Computed values

Q: What does r²SCAN give for Al2 Cu1 Pt1 Ru2 (space group C2)?
A: The electron-phonon coupling parameter is 0.393 and the 300 K electron mean free path is 5.547 nm.

Task: estimate the r²SCAN result for Al3 As1 S3 Sc1 (space group Immm).
Answer: ρ_calc 3.416 g/cc, average nearest-neighbour interatomic distance 2.575 Å, cell length a 5.187 Å, lattice constant b 5.355 Å, unit-cell parameter c 10.40 Å and average bond length from Sc to its 6 closest atoms 2.638 Å

Task: estimate the r²SCAN result for Bi1 Ga4 P2 Sb1 (space group P-4m2) (remark: doubtful: the gap is so narrow that the bands may be crossed or inverted).
Answer: calculated smallest direct gap 0.021 eV

Task: estimate the r²SCAN result for Hf2 Rh1 Ru1 (space group Fm-3m) (keeping the Ti2RuRh lattice).
Answer: average nearest-neighbour interatomic distance 2.663 Å and average nearest-neighbor distance at the 8-coordinate Hf site 2.663 Å

Task: estimate the r²SCAN result for Sn2 Sr1 (space group Pnma).
Answer: bulk modulus K 27 GPa

Q: What does PBEsol on HSE06 bands + spin-orbit coupling give for Al1 P1 Se4 (space group I-4)?
A: The isotropically averaged electron mobility μ_e at room temperature is 57.58 cm²/(V s), the μ_n (⊥ c, T = 300 K) is 51.96 cm²/(V s), the μ_e along c at room temperature is 68.82 cm²/(V s), the p-type carrier mobility at room temperature (orientational average) is 18.96 cm²/(V s), the in-plane (ab) hole mobility at room temperature is 18.19 cm²/(V s) and the hole mobility along the c axis at room temperature is 20.51 cm²/(V s).

Q: What does HSE give for Co3 Ge1 (space group Pm-3m)?
A: The average DOS within approximately ±0.4 eV of the Fermi level is 0.266 states/eV per atom, the spin polarization P close to the Fermi level is 0.50 % and the maximum local spin moment is 1.798 μB.

Q: What does GGA-PBEsol give for Cd1 Hg1 S2 (space group P3m1) (under biaxial strain of +1.2% in the (0001) plane)?
A: The minimum optical phonon frequency ω_min at the Γ point (imaginary modes negative) is 32.66 cm-1, the lattice thermal conductivity (κ_xx + κ_yy + κ_zz)/3 at room temperature is 2.675 W/m-K, the κ_L (⊥ c, 300 K) is 2.994 W/m-K, the κ_L,c(300 K) is 2.036 W/m-K and the isotopically pure lattice thermal conductivity κ_pure at room temperature, averaged over x, y and z is 2.714 W/m-K.

Task: estimate the r²SCAN result for Hf3SnO8 (space group P2).
Answer: cell length a 4.883 Å, lattice constant b 5.728 Å, unit-cell parameter c 5.217 Å, ρ_calc 8.902 g/cc, average nearest-neighbour interatomic distance 2.035 Å and interaxial angle β in the conventional cell 90.50 deg

Task: estimate the GGA-PBEsol result for Au2 Ga1 Sn1 Sr1 (space group Imm2).
Answer: formation energy per atom -0.56 eV atom⁻¹

Measurements on InPO4 (Cmcm) find a refractive index of 1.623 (orthorhombic, greatest principal value).
Q: What does GGA-PBEsol give for CrVO4-type InPO4 (space group Cmcm)?
A: The minimum optical phonon frequency ω_min at the Γ point (imaginary modes negative) is 79.38 cm-1, the orientationally averaged electronic relative permittivity ε_r,∞ is 3.255 and the static refractive index n(0) averaged over directions is 1.804.

Task: estimate the mBEEF result for NaLiTiF6 (space group P312).
Answer: formation energy per atom -3.45 eV atom⁻¹

Q: What does rVV10 give for S7 Sn3 Te1 V1 (space group P3m1) (remark: without LO-TO splitting)?
A: The ω_max(Γ) is 338 cm-1.

Task: estimate the r²SCAN+rVV10 result for Co1 I6 Sn2 (space group C2/m) (remark: without LO-TO splitting).
Answer: ω_max(Γ) 157 cm-1

Task: estimate the DFT-LDA result for thortveitite-type Sc2Ge2O7 (under biaxial strain of -1.5% in the (100) plane).
Answer: calculated band gap E_g 4.46 eV

Task: estimate the PET-OMAD-S+D3(BJ) (machine-learned potential) result for Ag1 Cs1 Mg1 S2 (space group Cmme) ((010)-plane biaxial strain: +3%, cell clamped out of plane).
Answer: strain energy 8.727 meV per atom and mean in-plane stress (negative in compression) 1.757 GPa

Task: estimate the MS1 result for Pb5 Sn3 (space group P-43m).
Answer: V/N 38.9 Å³/atom

Q: What does r²SCAN give for As2 Ca2 Cs1 Rb1 (space group P4mm) (keeping the CsRbCa2P2 lattice)?
A: The average nearest-neighbour interatomic distance is 3.122 Å and the average nearest-neighbor distance at the 4-coordinate As site is 2.934 Å.

Q: What does r²SCAN give for Br6 Cd1 Li2 Sn1 (space group R3)?
A: The minimum optical phonon frequency ω_min at the Γ point (imaginary modes negative) is 50.86 cm-1, the orientationally averaged electronic relative permittivity ε_r,∞ is 4.246 and the static refractive index n(0) averaged over directions is 2.061.

Q: What does DFT-LDA give for WTi2C2Si (space group P63/mmc)?
A: The average DOS within approximately ±0.4 eV of the Fermi level is 0.482 states/eV per atom.

Task: estimate the HSE result for As2 Ga4 N1 Sb1 (space group I-42m) (under an applied pressure of 0.5 GPa).
Answer: V/N 20.3 Å³/atom

Q: What does optB88-vdW give for post-perovskite MgGeO3 (space group Cmcm) (+0.75% uniaxial strain along [010])?
A: The strain energy is 0.428 meV per atom and the uniaxial normal stress (compression negative) is 2.244 GPa.

Task: estimate the WC result for Au4 Lu1 Sn1 (space group P6/mmm).
Answer: average DOS within approximately ±0.2 eV of the Fermi level 0.416 states/eV per atom

Task: estimate the r²SCAN result for TiCu2Si (space group P4/mmm).
Answer: V/N 13.0 Å³/atom